Crystal  Symmetry  System  Theory  Remark  Result  observed
ordered Mg0.5Cd0.25Hg0.25Te  Cm  (010) face, t_film = 4.7 Å  DFT (PBE)  -  conduction band minimum below the vacuum level 3.52 eV  -
TaNb2P3  P-6m2  P(Nb)^{0} defect, 24-atom supercell, elemental reference states  DFT (PBE)  -  formation enthalpy 4.49 eV  -
ordered In0.5Ga0.25Al0.25N  P3m1  Al(Ga)^{0} defect (site 1 of 2), 48-atom supercell  HSE06@PBE  -  calculated max. energy gap near E_F 1.205 eV; calculated HOMO-LUMO energy gap ΔE_HL 1.205 eV  -
C49 HfGe2  -  -  DFT (r2SCAN)  -  ΔH_f -0.48 eV atom⁻¹  -
monoclinic InSe  C2/m  two-dimensional structure, 4-layer slab  DFT (r2SCAN)  -  orientationally averaged effective hole mass (harmonic average) 0.942 m_0  -
GaS  -  two-dimensional structure  DFT (PBEsol)  -  conduction band minimum below the vacuum level 3.80 eV  -
TaWO4  Cmmm  (100) face, t_film = 14.0 Å  DFT (PBEsol)  -  specific surface energy 1.46 J m-2  -
ordered Sn0.375Ge0.625S0.5Se0.5  Pm  two-dimensional structure, 2-layer slab  GLLB-SC  -  electron effective mass m* 0.34 m_0  -
TaTe4  P4/mcc  -  PET-OMat-S (machine-learned potential)  -  elastic stiffness constant C44 8.44 GPa; isotropic Poisson ratio (VRH) 0.342; longitudinal wave velocity of the polycrystalline aggregate 2.421 km s⁻¹; polycrystalline transverse sound velocity 1.186 km s⁻¹; θ_D^el 127.6 K  -
IrPtO4  Cmmm  -  DFT (PBE)  -  ΔH_f -0.60 eV atom⁻¹  -
zircon-type LuVO4  I4_1/amd  (110) face, t_film = 5.0 Å  DFT (r2SCAN)  -  ⟨d_NN⟩ 1.787 Å; film thickness (nucleus to nucleus) 4.472 Å; minimum nearest-neighbour distance 1.683 Å  -
tetragonal GeO2  -  (001) face, t_film = 11.6 Å  DFT (PBEsol)  -  specific surface energy 2.18 J m-2  -
BaTaS3  P6_3/mmc  (10-10) face, t_film = 18.0 Å  DFT (PBE)  -  specific surface energy 0.22 J m-2  -
ordered Hf0.5Zr0.25Ti0.25O2  P-42m  -  SCAN  doubtful: it includes the strain energy of another functional's geometry  energy of mixing ΔE_mix (reference states: HfZrO4 and HfTiO4, both in space group Pban) -9.024 meV per atom  -
TiAu4  I4/m  (001) face, t_film = 4.0 Å  DFT (PBE)  doubtful: it includes the strain energy of another functional's geometry  specific surface energy 1.45 J m-2  -
BaLi2GeSe4  I-42m  -  DFT (PBE)  -  electron effective mass m* 0.37 m_0  -
ordered Zr0.5Ti0.5N  P4/mmm  -  DFT (PBE)  -  N(E) within ~0.4 eV of E_F 0.424 states/eV per atom  -
ordered MgSe0.75Te0.25  Cm  (010) face, t_film = 8.6 Å  DFT (PBEsol)  -  specific surface energy 0.40 J m-2  -
NiFe  R-3m  (11-20) surface, 6.2 Å film  DFT (PBE)  -  work function Φ 3.79 eV  -
ordered In0.5Ga0.5P0.75As0.25  R3m  (11-20) face, t_film = 10.2 Å  hybrid DFT (HSE06)  -  calculated VBM–CBM gap 1.61 eV  -
ordered Sc0.75Al0.25N  C2/m  (010) face, t_film = 4.7 Å  DFT (PBE)  -  ⟨d_NN⟩ 2.018 Å; film thickness (nucleus to nucleus) 3.099 Å; minimum nearest-neighbour distance 1.854 Å  -
wurtzite AlP  P6_3mc  (10-10) face, t_film = 13.4 Å  PBE+D3(BJ)  -  conduction band minimum below the vacuum level 3.83 eV  -
CrB-type NbB  -  (001) face, t_film = 4.7 Å  DFT (PBEsol)  -  work function Φ 3.75 eV  NbB (Cmcm): work function = 3.61 eV (298 K)
Al4GeO8  C2/m  (001) surface, 22.9 Å film  DFT (PBE)  -  conduction band minimum below the vacuum level 4.63 eV  -